With a learned potential, on a structure that the potential relaxed and DFT didn't, we obtain for F5 Mn1 Rb1 (space group P4/mmm, No. 123) an equilibrium volume V<sub>0</sub> from ML force field relaxation only (no DFT relaxation) of 16.28 A^3/atom, a MLIP formation energy (MLIP-relaxed structure, no DFT relaxation) of -2.632 eV atom⁻¹ and a MLIP energy above competing phases (MLIP-relaxed structure, no DFT relaxation) of 60 meV atom⁻¹. With r2SCAN+U, we obtain for Mg3Fe3O8 (space group R-3m) a formation energy from the elements of -2.2 eV atom⁻¹. With r2SCAN+rVV10, we obtain for Sr2ZrCl8 (space group P21/c) a calculated energy gap of 3.4 eV. With hybrid DFT (HSE06), we obtain for K5CuSb2 (space group P63/mmc) a calculated energy gap of 1.1 eV. With DFT (r2SCAN), we obtain for Au1 Cs3 S2 (space group R-3c, No. 167) a magnetization M of 0.0 Bohr magnetons per atom. Calculations on Li1 Lu2 Nb1 O6 (space group R3, No. 146) with hybrid DFT (HSE06) yield a calculated min. direct gap of 5.69 eV. With DFT (r2SCAN), we obtain for Cd3 Cs2 Nb2 S9 (space group P1, No. 1) a formation energy from the elements of -1.0 eV atom⁻¹. Calculations on rhombohedral FeF<sub>3</sub> (space group R-3c, No. 167) with PBE+U yield a formation energy from the elements of -2.7 eV atom⁻¹. Experiment gives it a formation enthalpy of -1042 kJ/mol (298 K). With DFT (r2SCAN), we obtain for Lu2Pt3Ge (space group P63/mmc) a magnetization M of 0.0 Bohr magnetons per atom. Calculations on Mg2 Ru5 Sn3 (space group P4/mmm, No. 123) with DFT (r2SCAN) yield a formation energy from the elements of 0.0 eV atom⁻¹. With DFT (r2SCAN), we obtain for Ag2 Cd1 O4 (space group Pbcm, No. 57) a mass per unit volume of 7.35 g/cm³, an energy above the lowest-energy combination of other phases of 35 meV atom⁻¹ and a cohesive energy of the solid of 3.01 eV atom⁻¹. Calculations on HoOBr (space group P4/nmm) with hybrid DFT (HSE06) (remark: 4f levels left out) yield a calculated energy gap of 5.6 eV. Calculations on Ca1 I2 (space group P-3m1, No. 164) with DFT (PBE) yield a mass per unit volume of 3.47 g/cm³, an energy above the lowest-energy combination of other phases of -974 meV atom⁻¹ and a cohesive energy of the solid of 3.16 eV atom⁻¹. Experiment gives Ca1 I2 (P-3m1) a density of 3.96 g/cm³ (288 to 298 K) and a cohesive energy of 224.7 kcal/mol, or 3.248 eV per atom. With r2SCAN+rVV10, we obtain for Co2 O6 Rb1 Te1 (space group P312, No. 149) a formation energy from the elements of -1.4 eV atom⁻¹. Calculations on Ca1 Pt5 Sb1 (space group R-3m, No. 166) with DFT (r2SCAN) (remark: the magnetic order is undecided) yield a magnetization M of 0.0 Bohr magnetons per atom. With PBEsol+DMFT at 600 K with a fixed double counting, paramagnetic, we obtain for Fe1 Ni4 Y1 (space group Cmmm, No. 65) (double counting: fixed, kelvin: 600) an E<sub>g</sub> (DMFT, paramagnetic) of 0.0 eV, a largest long-lived local moment along one axis in paramagnetic DMFT of 2.1 Bohr magnetons and a maximum DMFT instantaneous local moment √⟨m_z²⟩ of 2.49 Bohr magnetons. Calculations on Ba2CuTaO6 (space group Fm-3m) with DFT (PBE) yield an atomic volume of 14 A^3/atom. With DFT (r2SCAN), we obtain for B1 Nb1 Pt1 (space group Cmcm, No. 63) an atomic volume of 13 A^3/atom. With hybrid DFT (HSE06), we obtain for CsPb2BrF4 (space group P-3m1) a calculated min. direct gap of 4.36 eV, a mass per unit volume of 5.97 g/cm³ and an energy above the lowest-energy combination of other phases of 70 meV atom⁻¹. With DFT (PBE), we obtain for As3 K2 Mo3 (space group P-6m2, No. 187) a magnetization M of 0.0 Bohr magnetons per atom. With DFT (r2SCAN), we obtain for K2 Mo1 Nb2 O9 (space group Pm, No. 6) a magnetization M of 0.0 Bohr magnetons per atom. Calculations on Ni4 Si1 Y1 (space group P6/mmm, No. 191) with DFT (r2SCAN) yield a magnetization M of 0.0 Bohr magnetons per atom. With r2SCAN+U, we obtain for F2 Fe1 Hg1 O1 (space group I4<sub>1</sub>22, No. 98) a magnetization M of 0.0 Bohr magnetons per atom. With r2SCAN+rVV10, we obtain for PbTiO3 (space group R-3) a mass per unit volume of 6.62 g/cm³ and a cohesive energy of the solid of 5.87 eV atom⁻¹. Experiment gives PbTiO3 (P4mm) a density of 7.72 g/cm³ (ceramic). Calculations on β-SeO<sub>2</sub> with diffusion Monte Carlo on cohesion (with LDA's fixed nodes, against r2SCAN+rVV10) yield a DMC correction to the cohesive energy of -0.29 eV atom⁻¹. Calculations on FeOCl-type ZrNBr with r2SCAN+rVV10 yield a magnetization M of 0.0 Bohr magnetons per atom. Calculations on F1 Li1 (space group Fm-3m, No. 225) with r2SCAN, quasi-harmonic to first order yield an average linear CTE at 300 K (r2SCAN) of 34.0 ×10⁻⁶ K⁻¹, an average Grüneisen parameter at 300 K (r2SCAN) of 1.74 and a r2SCAN thermal pressure coefficient at 300 K of 7.21 MPa/K. As measured, F1 Li1 (Fm-3m) has a linear thermal expansion coefficient of 37 10⁻⁶/K (273 to 373 K) and a Grüneisen parameter of 1.6 (rock salt, single crystal, 300 K, from expansion, bulk modulus and heat capacity). Calculations on Cs2Cu2HfTe4 (space group C222) with r2SCAN+rVV10 yield a mass per unit volume of 6.07 g/cm³, an energy above the lowest-energy combination of other phases of -15 meV atom⁻¹ and a cohesive energy of the solid of 3.83 eV atom⁻¹. Calculations on Nd2 Sc1 Si2 (space group P4/mbm, No. 127) with DFT (PBE) yield a mass per unit volume of 5.37 g/cm³, an energy above the lowest-energy combination of other phases of -17 meV atom⁻¹ and a Fermi-level density of states of 0.85 per eV per atom. With r2SCAN+rVV10, we obtain for PbSn2S13 (space group Cm) an atomic volume of 25 A^3/atom. Calculations on Ba2 Cl6 Mg1 (space group P2<sub>1</sub>/c, No. 14) with DFT (r2SCAN) yield an optical dielectric constant calculated with r2SCAN of 2.94. With r2SCAN+rVV10, we obtain for Ag1 Au1 Se1 (space group Cmcm, No. 63) a magnetization M of 0.0 Bohr magnetons per atom.